Computed values

bare anatase TiO2(101) slab, ordered monolayer of the phosphonic acid C12H24F3O3P (R-PO(OH)2 → RPO3H* + H*, R = 12,12,12-trifluorododecyl, H* on a surface anion), Γ = 2.58 molecules nm⁻², 1/cell by optB88-vdW on rev-vdW-DF2 geometries (remark: this kind of calculation missed its lab check; such changes were mostly too negative) -> change in work function after coating, taken as the vacuum-level step with band bending neglected -1.13 eV
bare Co(0001) substrate, ordered monolayer of the carboxylic acid C7HF5O2 (R-COOH → RCOO* + ½ H2, R = pentafluorophenyl), Γ = 3.81 molecules nm⁻², 2/cell by rev-vdW-DF2 (remark: this kind of calculation missed its lab check; such changes were mostly too negative) -> WF shift vs. uncoated substrate 0.15 eV
bare Pt(111) substrate, ordered monolayer of the alkyne C14H26 (R-C≡CH → RCC* + ½ H2, R = dodecyl), Γ = 5 molecules nm⁻², 1/cell by r2SCAN+rVV10 on rev-vdW-DF2 geometries (remark: this kind of calculation missed its lab check; such changes were mostly too negative) -> WF shift vs. uncoated substrate -2.31 eV
bare RuO2(110), ordered monolayer of the alcohol C4H10O (R-OH → RO* + H*, R = butyl, H* on a surface anion), 3.4 molecules per nm², 2 per cell by BEEF-vdW on rev-vdW-DF2 geometries (remark: this kind of calculation missed its lab check; r2SCAN+rVV10's magnetism here may be an artefact; such changes were mostly too negative; without spin, though the layer may be magnetic) -> WF shift vs. uncoated substrate -0.52 eV
bare Cu(110) substrate, ordered monolayer of the amine C10H6F17N (R-NH2 → RNH2*, R = 1H,1H,2H,2H-perfluorodecyl), Γ = 3.72 molecules nm⁻², 2/cell by BEEF-vdW on rev-vdW-DF2 geometries (remark: this kind of calculation missed its lab check; such changes were mostly too negative; a thicker slab binds a little more weakly) -> WF shift vs. uncoated substrate -1.05 eV
clean GaN(10-10) surface, ordered monolayer of the phosphonic acid C10H6F17O3P (R-PO(OH)2 → RPO3H* + H*, R = 1H,1H,2H,2H-perfluorodecyl, H* on a surface anion), Γ = 2.43 molecules nm⁻², 2/cell by rev-vdW-DF2 (remark: this kind of calculation missed its lab check; such changes were mostly too negative; protons moved, so the layer isn't quite the equation's product) -> change in work function after coating, taken as the vacuum-level step with band bending neglected 1.27 eV
bare AlN(10-10), ordered monolayer of the thiol C2H6S (R-SH → RS* + H*, R = ethyl, H* on a surface anion), 4.32 molecules per nm², 2 per cell by optB88-vdW on rev-vdW-DF2 geometries (remark: this kind of calculation missed its lab check; such changes were mostly too negative) -> change in work function after coating, taken as the vacuum-level step with band bending neglected -0.50 eV
clean RuAl(110) surface, ordered monolayer of the alkyne C20H38 (R-C≡CH → RCC* + ½ H2, R = octadecyl), Γ = 3.19 molecules nm⁻², 2/cell by r2SCAN+rVV10 on rev-vdW-DF2 geometries (remark: this kind of calculation missed its lab check; r2SCAN+rVV10's magnetism here may be an artefact; such changes were mostly too negative) -> WF shift vs. uncoated substrate -1.17 eV
bare CoSi2(111), ending in a Si-Co-Si trilayer, ordered monolayer of the amine C4H11N (R-NH2 → RNH2*, R = butyl), Γ = 4.1 molecules nm⁻², 2/cell by optB88-vdW on rev-vdW-DF2 geometries (remark: this kind of calculation missed its lab check; such changes were mostly too negative; noisy by about 0.05 eV; not every molecule is bonded to the surface) -> WF shift vs. uncoated substrate -2.36 eV
bare rutile SnO2(110), ordered monolayer of the carboxylic acid C5H10O2 (R-COOH → RCOO* + H*, R = butyl, H* on a surface anion), 4.66 molecules per nm², 2 per cell by BEEF-vdW on rev-vdW-DF2 geometries (remark: this kind of calculation missed its lab check; sensitive to the slab's thickness; such changes were mostly too negative; not every molecule is bonded to the surface; protons moved, so the layer isn't quite the equation's product) -> change in work function after coating, taken as the vacuum-level step with band bending neglected -2.06 eV
bare Ni(111) substrate, ordered monolayer of the thiol C12H23F3S (R-SH → RS* + ½ H2, R = 12,12,12-trifluorododecyl), Γ = 3.85 molecules nm⁻², 1/cell by optB88-vdW on rev-vdW-DF2 geometries (remark: this kind of calculation missed its lab check; such changes were mostly too negative; noisy by about 0.05 eV) -> WF shift vs. uncoated substrate 0.03 eV
fully OH-capped 4H-SiC(0001) surface, one OH per topmost Si, ordered monolayer of the silanetriol C6H7F9O3Si (O-H* + R-Si(OH)3 → O-Si(OH)2R* + H2O, R = 1H,1H,2H,2H-perfluorohexyl), Γ = 3.05 molecules nm⁻², 1/cell by optB88-vdW on rev-vdW-DF2 geometries (remark: this kind of calculation missed its lab check; on the hexagonally stacked one of this polytype's two terraces; such changes were mostly too negative; the silanes aren't cross-linked; the uncoated slab has two close forms, which differ in work function) -> change in work function after coating, taken as the vacuum-level step with band bending neglected 0.33 eV
clean wurtzite ZnO(10-10), ordered monolayer of the phosphonic acid C12H11O3P (R-PO(OH)2 → RPO3H* + H*, R = biphenyl-4-yl, H* on a surface anion), Γ = 3.98 molecules nm⁻², 2/cell by optB88-vdW on rev-vdW-DF2 geometries (remark: this kind of calculation missed its lab check; such changes were mostly too negative; protons moved, so the layer isn't quite the equation's product) -> change in work function after coating, taken as the vacuum-level step with band bending neglected -0.56 eV
bare Rh(111) substrate, ordered monolayer of the amine C10H6F17N (R-NH2 → RNH2*, R = 1H,1H,2H,2H-perfluorodecyl), Γ = 3.22 molecules nm⁻², 2/cell by BEEF-vdW on rev-vdW-DF2 geometries (remark: this kind of calculation missed its lab check; such changes were mostly too negative) -> WF shift vs. uncoated substrate -0.97 eV
bare monoclinic ZrO2(001), ordered monolayer of the alcohol C4H10O (R-OH → RO* + H*, R = butyl, H* on a surface anion), 3.73 molecules per nm², 1 per cell by r2SCAN+rVV10 on rev-vdW-DF2 geometries (remark: this kind of calculation missed its lab check; such changes were mostly too negative; the surface may rebuild to a lower form) -> change in work function after coating, taken as the vacuum-level step with band bending neglected -1.27 eV
bare Ta(110) substrate, ordered monolayer of the carboxylic acid C3H6O2 (R-COOH → RCOO* + ½ H2, R = ethyl), Γ = 3.72 molecules nm⁻², 2/cell by rev-vdW-DF2 (remark: this kind of calculation missed its lab check; such changes were mostly too negative; a carboxylate has bent over, and binds through its carbon too) -> WF shift vs. uncoated substrate -1.37 eV
clean ZrN(100) surface, ordered monolayer of the phosphonic acid C12H27O3P (R-PO(OH)2 → RPO3H* + ½ H2, R = dodecyl), Γ = 4.77 molecules nm⁻², 1/cell by optB88-vdW on rev-vdW-DF2 geometries (remark: this kind of calculation missed its lab check; such changes were mostly too negative; noisy by about 0.05 eV) -> WF shift vs. uncoated substrate 0.22 eV
bare tetragonal SrTiO3(001), SrO-ended, ordered monolayer of the alcohol C4H10O (R-OH → RO* + H*, R = butyl, H* on a surface anion), 3.3 molecules per nm², 1 per cell by optB88-vdW on rev-vdW-DF2 geometries (remark: this kind of calculation missed its lab check; such changes were mostly too negative) -> change in work function after coating, taken as the vacuum-level step with band bending neglected 1.17 eV
pristine α-Al2O3(0001), ordered monolayer of the carboxylic acid C12H25NO2 (R-COOH → RCOO* + H*, R = 11-aminoundecyl, H* on a surface anion), Γ = 2.56 molecules nm⁻², 1/cell by r2SCAN+rVV10 on rev-vdW-DF2 geometries (remark: this kind of calculation missed its lab check; such changes were mostly too negative) -> change in work function after coating, taken as the vacuum-level step with band bending neglected -0.85 eV
bare Al(111) substrate, ordered monolayer of the phosphonic acid C12H11O3P (R-PO(OH)2 → RPO3H* + ½ H2, R = biphenyl-4-yl), Γ = 4.84 molecules nm⁻², 2/cell by optB88-vdW on rev-vdW-DF2 geometries (remark: this kind of calculation missed its lab check; such changes were mostly too negative; noisy by about 0.05 eV; a thicker slab binds a little more weakly) -> WF shift vs. uncoated substrate -2.05 eV